DFT results

Formula	Symmetry	System	Theory	Remark	Result
the Al vacancy on Al/Li-terminated L12 Al3Li(111)	-	top atoms shifted to the lowest form found in the cut's own cell	r2SCAN + transition-state theory with r2SCAN vibrations	this method missed its lab check on pure metals' adatoms; its lowest form is Al vacancy plus Li on Al's site plus Al on Li's site; a lower form of the defect may exist; this form of the face wouldn't be stable in equilibrium	log10 of the surface-defect hopping diffusivity in cm²/s at 300 °C, parallel to [10-1] -8.1; log10 surface mass diffusivity δD [cm³/s], stoichiometric crystal, [10-1] direction, 100 °C -22.3; log10 surface mass diffusivity δD [cm³/s], stoichiometric crystal, [10-1] direction, 300 °C -18.2; log10 surface mass diffusivity δD [cm³/s], stoichiometric crystal, [10-1] direction, 400 °C -17.1
gas-phase oxidative addition of CH3OH to PtCl2(CO) to form PtH(CH3O)Cl2(CO)	-	-	ωB97X-D3(BJ)	-	Pt partial charge in the first reactant (Hirshfeld scheme) 0.41 e; length of the reacting O–H bond in the second reactant 0.96 Å; Mayer bond order of the second reactant's reacting oxygen–hydrogen bond 0.98; O Hirshfeld charge (reactant 2) -0.26 e
gas-phase dissociation ZrCl3(SMe)⁺ → ZrCl3⁺ + SMe	-	-	ωB97M-V//ωB97X-D3(BJ)	not checked against measurements	0 K dissociation energy 2.20 eV
pair of neutral Al and Ar atoms in vacuum	-	lowest state found, referenced to the free atoms	scalar-relativistic Hartree-Fock	not checked against measurements	interatomic potential at 2.6 Å 0.577 eV; interatomic potential at 2.8 Å 0.357 eV; interatomic potential at 3 Å 0.218 eV; interatomic potential at 3.25 Å 0.115 eV
Nb	Im-3m, cubic	freestanding (110) thin film (t = 1.88 nm), 8 ML, T = 300 K, I ∥ [001]	PBEsol on rescaled r2SCAN geometries	not checked against measurements	G_ball/W 40.5 G₀/nm; Sharvin conductance per unit area 1.69 ×10¹⁵ S/m²; specific ballistic conductance (G/A) divided by its bulk value 0.854; ratio of electrical conductivity to that of the bulk for a common constant relaxation time 0.784
a-In–Ga–Zn–O with cation ratio In:Ga:Zn = 1:1:4	-	Zn atom (bonded to 4 O; 3.14 Å from the defect) at interstitial H (charge -1; as H on metal; nearest metals Zn at 1.7 Å, Zn at 1.8 Å, Zn at 2.4 Å, Zn at 2.6 Å and Zn at 2.6 Å)	r2SCAN	not checked against measurements; a learned potential made the glass; usually not the lowest form at this charge; without the cell's charged background, about 0.2 eV higher per unit of positive charge; with the core hole its sign may differ	Zn 1s binding energy shift in the initial-state approximation, relative to the Zn mean in the pristine film -0.05 eV; Zn 1s binding energy shift without final-state effects, relative to the same atom in the absence of the defect -0.24 eV
Ru_i in amorphous Ga2O3	-	q = +3 e, averaged over the simulation cells	r2SCAN+rVV10 on r2SCAN geometries	not checked against measurements; a learned potential made the glass; a saddle is unconfirmed; a lower path may be missing	barrier to diffuse 10 Å from its lowest-energy site 4.54 eV
pair of neutral Cu and Ir atoms in vacuum	-	minimum-energy electronic state among those found	scalar-relativistic r2SCAN	-	highest occupied orbital eigenvalue εH at 0.35 Å -5.58 eV; highest occupied orbital eigenvalue εH at 0.4 Å -5.47 eV; highest occupied orbital eigenvalue εH at 0.45 Å -5.42 eV; highest occupied orbital eigenvalue εH at 0.5 Å -5.28 eV; highest occupied orbital eigenvalue εH at 0.6 Å -5.70 eV; highest occupied orbital eigenvalue εH at 0.7 Å -5.15 eV
ScF3(100) at its fivefold site	-	reaction Sc(PMe3)* + 3 F* → Sc vacancy + ScF3(PMe3)(g) at a top Sc atom (originally bonded to 5 F), 1.62 nm² cell	RPBE//r2SCAN+rVV10	not checked against measurements; the vacancy's form may be peculiar to r2SCAN+rVV10	desorption energy of the etching product 4.31 eV
low-density a-InGaZnO4 (ρ = 4.75 g/cm³)	-	O atom (bonded to 1 In, 1 Ga and 1 Zn; 3.45 Å from the defect) at interstitial H (charge -1; as a hydroxyl; nearest metals Ga at 2.4 Å, Ga at 2.5 Å, Zn at 2.5 Å, Zn at 3.2 Å and In at 3.4 Å)	HSE06 on r2SCAN geometries	such values missed their lab check; a learned potential made the glass; metals trap two of the electrons, and in HSE06 such forms are almost never as stable as charge +1; includes a lasting rearrangement of the glass	NQCC C_Q for ¹⁷O 4.51 MHz
gas-phase dissociative electron attachment e⁻ + HfI(NMe2)2 → HfI(NMe2) + NMe2⁻	-	-	PBE0-D3(BJ)//ωB97X-D3(BJ)	not checked against measurements	0 K thermochemical threshold energy 3.58 eV
the gas-phase reaction MoCp(allyl)(CO)2 → MoCp(allyl)(CO) + CO	-	-	CCSD(T)//PBE0-D3(BJ)	a ground state's spin is unsure	DH_298 (bond dissociation enthalpy) 197.9 kJ/mol